Lu2C3N6 (space group No. 167), Cd dopant on a Lu site (Cd_Lu), 1 in 8 by SCAN+rVV10 → net spin magnetisation per cell 1 Bohr magnetons, max. atomic spin moment m_s 0.069 Bohr magnetons